According to HISS, a V_O–2F complex near the SiO<sub>2</sub>/GaN(1-100) interface (d<sub>int</sub> = 0.7 Å (in a-SiO<sub>2</sub>, from interface #1)) (remark: one site in one model; the same calculation in HSE06 missed its lab check) has a +1/0 trap level above the GaN valence band edge of 1.45 eV.
At the TASK level, near-interface O vacancy in Al<sub>2</sub>SiO<sub>5</sub>/GaN(0001) (2.6 Å deep in a-Al<sub>2</sub>SiO<sub>5</sub> on Ga-face GaN (0001), interface 1, 2 Si neighbours) (remark: one site in one model; a metastable level in HSE06; a nearby site is lower; a lower state of another sort isn't counted; not converged with the cell's size; the same calculation in HSE06 missed its lab check) shows a +1/0 trap level above the GaN valence band edge of 1.51 eV.
According to HISS, a Ga dangling bond (backed by three N) with Ge in place of the Ga near the interface of Si3N4 on the polar faces of GaN (0.6 Å into the GaN from interface 1, the Ga face, (0001), of GaN against Si3N4) (remark: one site in one model; the same calculation in HSE06 missed its lab check) has a +2/+1 trap level above the GaN valence band edge of 1.49 eV and a +1/0 trap level above the GaN valence band edge of 1.97 eV.
At the TASK level, an O vacancy with added H near the interface of Al2O3 on GaN(0001) (1.1 Å into the amorphous Al2O3 from interface 1, the Ga face, (0001), of GaN against Al2O3) (remark: one site in one model; one charge is only metastable; includes a wider rearrangement of the stack; the same calculation in HSE06 missed its lab check) shows a +1/0 trap level above the GaN valence band edge of 3.34 eV.